With r2SCAN+rVV10, we obtain for the (010) surface plane of scandium sulfide (Sc4S3) [Cmmm, no. 65] a surface energy γ of 0.95 J m-2. With r2SCAN, we obtain for an intermetallic Nb7InGa24(111) slab [P4/mmm, no. 123] a surface energy γ of 0.97 J m-2. Calculations on an intermetallic ZrCu4Ag(311) slab [F-43m, no. 216] with r2SCAN+rVV10 yield a surface energy γ of 2.12 J m-2. With r2SCAN+rVV10, we obtain for the (102) surface plane of barium palladium antimonide (Ba3PdSb2) [Pnma, no. 62] (remark: may be polar) a surface energy γ of 0.72 J m-2. Calculations on the (411) surface of YMg16Al12 [I-43m] with r2SCAN yield a surface energy γ of 0.83 J m-2. With r2SCAN+rVV10, we obtain for the (110) surface plane of sodium tin selenide (Na2SnSe3) [P21/c, no. 14] a surface energy γ of 0.34 J m-2. With r2SCAN, we obtain for an intermetallic Hf2RuAl3(21-30) slab [P63/mmc, no. 194] a surface energy γ of 2.02 J m-2. With r2SCAN, we obtain for a La3CuGeSe7(10-10) slab [P63, no. 173] a surface energy γ of 0.57 J m-2. With r2SCAN, we obtain for the (101) surface plane of titanium iridium silicide (TiIrSi) [Pnma, no. 62] a surface energy γ of 2.36 J m-2. Calculations on the (331) surface of Pd [Fm-3m] with r2SCAN yield a surface energy γ of 1.76 J m-2. Experimentally, Pd (fcc, Fm-3m) has a mean surface energy of 2.1 J/m². With r2SCAN+rVV10, we obtain for a cubic CaAuBi(110) slab a surface energy γ of 0.85 J m-2. Calculations on the (100) surface plane of zirconium nickel nitride (Zr3Ni3N) [Fd-3m, no. 227] (spin-restricted) with r2SCAN yield a surface energy γ of 2.27 J m-2. Calculations on the (130) surface plane of scandium zinc sulfide (Sc4ZnS2) [Cmcm, no. 63] with r2SCAN yield a surface energy γ of 0.95 J m-2. With r2SCAN, we obtain for an ordered Hg0.4375Cd0.0625Zn0.5S(2-15) slab [P1, no. 1] a surface energy γ of 0.32 J m-2. Calculations on the (10-11) surface plane of scandium sulfide (Sc3S2) [P63mc, no. 186] with r2SCAN+rVV10 yield a surface energy γ of 1.15 J m-2. With r2SCAN, we obtain for a Nb3AsTe3(22-41) slab [P63/m, no. 176] a surface energy γ of 0.76 J m-2. With r2SCAN+U, we obtain for the (010) surface of Zn2WO4 [C2/c] a surface energy γ of 0.29 J m-2. With r2SCAN, we obtain for the (131) surface plane of calcium cadmium oxide (Ca5CdO6) [C2/m, no. 12] a surface energy γ of 0.78 J m-2. Calculations on a Nd3NS3(100) slab [Pnma, no. 62] with r2SCAN+rVV10 yield a surface energy γ of 0.64 J m-2. Calculations on an Ag2HgSiSeS3(001) slab [Cm, no. 8] with r2SCAN+rVV10 yield a surface energy γ of 0.44 J m-2. With r2SCAN, we obtain for the (103) surface plane of lanthanum cobalt germanide (LaCo2Ge2) [I4/mmm, no. 139] a surface energy γ of 1.14 J m-2. With r2SCAN, we obtain for an intermetallic CrCoPt2(111) slab [P4/mmm, no. 123] a surface energy γ of 1.86 J m-2. Calculations on the (021) surface plane of hafnium titanium nitride (HfTi2N) [Cmmm, no. 65] with r2SCAN yield a surface energy γ of 2.38 J m-2. With r2SCAN, we obtain for an intermetallic MgAg6Al3(31-1) slab [P21/m, no. 11] a surface energy γ of 0.85 J m-2. Calculations on the (33-1) surface of HgZn2Se3 [Cc] with r2SCAN yield a surface energy γ of 0.33 J m-2. Calculations on an AgCuHgGeTe4(110) slab [I-4, no. 82] with r2SCAN yield a surface energy γ of 0.33 J m-2. With r2SCAN, we obtain for an intermetallic SrCa2Ag(041) slab [Cmcm, no. 63] a surface energy γ of 0.50 J m-2. Calculations on the (102) surface plane of erbium platinum silicide (ErPt2Si2) [I4/mmm, no. 139] with r2SCAN yield a surface energy γ of 1.33 J m-2. With r2SCAN, we obtain for the (001) surface of BaNb2O6 [C2221] a surface energy γ of 0.97 J m-2. Calculations on the (110) surface plane of lanthanum niobium oxide (La2NbO5) [Pnma, no. 62] with r2SCAN yield a surface energy γ of 0.68 J m-2. Calculations on the (110) surface plane of magnesium cadmium sulfide (Mg2CdS3) [Cmc21, no. 36] with r2SCAN yield a surface energy γ of 0.55 J m-2. With r2SCAN, we obtain for the (01-12) surface plane of iron aluminum germanide (Fe4AlGe) [P3m1, no. 156] a surface energy γ of 1.59 J m-2.